## Ruddlesden-Popper Ba₂ZrO₄ (I4/mmm, #139)
WC results
calculated minimum direct band gap: 3.201 eV

## Heusler FeCo₂Ge (Fm-3m, #225), -0.8% uniaxial strain along [111]
DFT-HSE06 results
cell volume per atom: 11.6 Å³ per atom

## Ge2Sn4SiC (Amm2), +1.6% uniaxial strain along [100]
PET-MAD-S 1.6 (machine-learned potential) results
cell volume per atom: 25.2 Å³ per atom

## tetragonal NbRu₂ (I4/mmm, #139), on the lattice of MoRu2
DFT-HSE06 results
calculated Eg: 0.00 eV